DFT results

According to r2SCAN+U, MgNiPuO6 (#15) has a net magnetic moment μ of 0.00 μ_B/atom.
According to r²SCAN, potassium niobium fluoride (K<sub>2</sub>NbF<sub>7</sub>) (P2<sub>1</sub>/c) has a B/G of 2.00, a longitudinal elastic wave velocity (v<sub>l</sub>) of 3.76 km s⁻¹, a shear-wave speed c<sub>s</sub> of 2.06 km s⁻¹, an average sound speed v<sub>avg</sub> of 2.30 km s⁻¹, a Debye temperature T<sub>D</sub> of 274 K and a minimum lattice contribution to the thermal conductivity of 0.70 W/m-K.
According to r2SCAN+rVV10, SrMg3Cl8 (R-3m) has an abs(C<sub>Q</sub>) for Mg of 1.46 MHz and a highest nuclear quadrupole resonance frequency of magnesium of 0.436 MHz.
According to r²SCAN, the Mg-Pt-Au compound Mg<sub>8</sub>Pt<sub>2</sub>Au (C2/m) has a shear elastic modulus of 26.5 GPa, a Young's modulus of elasticity of 69.8 GPa, a ν of 0.32, a calculated density of 6.24 g/cc, a bulk modulus (K) of 59.4 GPa and a universal anisotropy of 1.2.
According to r²SCAN, CoIrTe6 (R-3) has a N(E<sub>F</sub>) with SOC of 0.34 per eV per atom.
According to r2SCAN with spin–orbit coupling, hafnium iron silicide (Hf<sub>4</sub>Fe<sub>7</sub>Si<sub>6</sub>) (Im-3m) has a local orbital moment on Hf for spin quantisation along the a axis of -0.004 μB.
At the r²SCAN level, lithium protactinium fluoride (Li<sub>2</sub>PaF<sub>7</sub>) (C2/c) shows an E_above_hull of 10 meV per atom, a cohesive energy per atom of 5.26 eV/atom, a calculated density of 5.32 g/cc and a ΔH<sub>f</sub> (incl. SOC) of -3.708 eV/atom.
According to r2SCAN+rVV10, Cs<sub>6</sub>Po<sub>2</sub>Se (Immm) has an E_above_hull of 30 meV per atom, a cohesive energy per atom of 2.53 eV/atom, a calculated density of 4.20 g/cc and a ΔH<sub>f</sub> (incl. SOC) of -1.127 eV/atom.
According to r²SCAN, the Y-Mg-Cu compound Y<sub>2</sub>MgCu<sub>2</sub> (C2/c) has a number of electrons in occupied 4d states per Y atom of 2.3, a centre of gravity of the occupied Y 4d states with respect to the Fermi energy of -1.75 eV, a number of electrons in occupied 3d states per Cu atom of 9.7 and a centre of gravity of the occupied Cu 3d states with respect to the Fermi energy of -3.29 eV.
According to r²SCAN, the Fe-Pd-Pt compound Fe<sub>5</sub>Pd<sub>6</sub>Pt (Immm) has a net magnetic moment μ of 1.54 μ_B/atom.
According to r2SCAN+rVV10 shifted to the HSE06 gap, C<sub>13</sub>H<sub>13</sub>NOS (Pc) has a n(589 nm) at 12° from c of 1.70, an index of refraction along b at a wavelength of 589 nm of 1.82 and a principal refractive index at 589 nm (28° from a) of 2.09.
According to r²SCAN, zirconium platinum oxide (Zr<sub>4</sub>Pt<sub>2</sub>O) (I4/mmm) has a heat of formation of -1.46 eV/atom.
According to HSE06, sodium calcium niobium fluoride (Na<sub>2</sub>CaNbF<sub>8</sub>) (I-4m2) has a computed smallest direct gap of 2.19 eV.
At the r²SCAN level, calcium ruthenium boride (Ca<sub>2</sub>Ru<sub>5</sub>B<sub>4</sub>) (Fmmm) shows a number of electrons in occupied 4d states per Ru atom of 7.3, a centre of gravity of the occupied Ru 4d states with respect to the Fermi energy of -2.61 eV, a number of electrons in occupied 2p states per B atom of 2.4 and a centre of gravity of the occupied B 2p states with respect to the Fermi energy of -3.51 eV.
At the r2SCAN+rVV10 level, potassium cerium neptunium sulfide (K<sub>3</sub>CeNp<sub>3</sub>S<sub>8</sub>) (R-3m) shows a V<sub>zz</sub>(K) of -1.43 ×10²¹ V/m², an EFG asymmetry parameter η at the K site of 0.59, an abs(C<sub>Q</sub>) for K of 2.08 MHz and a highest nuclear quadrupole resonance frequency of potassium of 1.10 MHz.
According to r²SCAN, K3AgMo2O8 (P-3m1) has an electron band mass of 6.00 m0.
According to r²SCAN, the Sc-Ni-Sn compound ScNi<sub>12</sub>Sn<sub>3</sub> (P4/mmm) has a ρλ along the worst axis of 43.1 ×10⁻¹⁶ Ω m² and a degree of spin polarization of the current of 18 %.
At the r²SCAN level, Ag<sub>4</sub>SbS<sub>5</sub> (I4/m) shows a reflectivity at 450 nm of 29 %, a reflectivity at 550 nm of 23 %, a reflectivity at 633 nm of 30 % and a reflectivity at 650 nm of 31 %.
At the r2SCAN shifted to the HSE06 gap level, cesium aluminum fluoride (Cs<sub>2</sub>AlF<sub>5</sub>) (Pmn2<sub>1</sub>) shows a photon energy hν at the 1 per micron onset of direct absorption of 8.59 eV, a computed absorption threshold measured from the band-gap energy of 0.51 eV, a photon energy hν at the 10 per micron onset of direct absorption of 9.99 eV, a coefficient of direct absorption for 589 nm light of 0.00 per μm and an ideal solar cell efficiency for a 0.5 μm thick absorber with direct absorption only of 0.0 %.
At the r²SCAN level, the Ca-Au-Zn compound Ca<sub>3</sub>Au<sub>3</sub>Zn<sub>8</sub> (Immm) shows an interband imaginary permittivity ε″ at 0.5 eV of 110, an interband imaginary permittivity ε″ at 0.75 eV of 59, an interband imaginary permittivity ε″ at 1 eV of 42, an interband imaginary permittivity ε″ at 1.25 eV of 31, an interband imaginary permittivity ε″ at 1.5 eV of 23 and an interband imaginary permittivity ε″ at 2 eV of 15.
At the r2SCAN+rVV10 level, the In-Bi compound In<sub>5</sub>Bi<sub>6</sub> (Immm) shows an interband imaginary permittivity ε″ at 3 eV of 13 and an interband imaginary permittivity ε″ at 5 eV of 3.0.
At the r²SCAN level, the La-Rh-Ga compound La<sub>2</sub>RhGa<sub>2</sub> (C2/m) shows a shortest Ga–Ga bond length of 2.48 Å, a minimum Rh–Ga interatomic distance of 2.55 Å and a minimum La–Rh interatomic distance of 2.90 Å.
According to r²SCAN, tantalum tungsten carbide (TaWC) (P3m1) has a 11 component of the elastic stiffness tensor in Voigt notation of 542 GPa, a 12 component of the elastic stiffness tensor in Voigt notation of 146 GPa, a 13 component of the elastic stiffness tensor in Voigt notation of 194 GPa, a 33 component of the elastic stiffness tensor in Voigt notation of 551 GPa, a 44 component of the elastic stiffness tensor in Voigt notation of 159 GPa and a 14 component of the elastic stiffness tensor in Voigt notation of -36.0 GPa.
According to r2SCAN+rVV10, Ba4GeI3 (P2/c) has a ρλ along the worst axis of 49.4 ×10⁻¹⁶ Ω m².